Computed values

When Pb3C2Ge [Cmc2_1] is calculated with PBEsol, the volume is 21.8 Å³/atom. We ran PBEsol on ordered Ta0.125Nb0.875C [Fmm2] (at the lattice parameters of TaNb7N8) and found that its density of states within about 0.4 eV of the Fermi level is 0.694 states/eV per atom. When rutile SnO2 [P4_2/mnm] (-1% biaxial strain parallel to (001)) is calculated with PBE, the lattice constant a is 4.784 Å, the lattice constant c is 3.266 Å, the density is 6.698 g/cm³, the mean distance to the nearest neighbour is 2.074 Å, the shortest distance from O to its first shell of neighbours is 2.074 Å and the longest distance from O to its first shell of neighbours is 2.093 Å. In the lab, unstrained SnO2 (P42/mnm) shows a density of 7 g/cm³ (288 to 298 K). In the lab, unstrained SnO2 (cassiterite, P42/mnm) shows a = 4.73, c = 3.18 Å. We ran PBE on CoFe [P-6m2] (-1% biaxial strain parallel to (0001)) and found that its density of states within about 0.2 eV of the Fermi level is 1.476 states/eV per atom, its mean Fermi velocity is 2.362 10⁵ m/s, its spin polarisation near the Fermi level is -62.18 %, its largest spin moment on one atom is 2.400 μB, its energy relative to the unstrained cell is 2.759 meV/atom and its mean in-plane stress, positive in tension is -3.521 GPa. Experiment gives unstrained CoFe (ordered CsCl type, Pm-3m) an ordered moment of 3.05 μB (for Fe, approximate).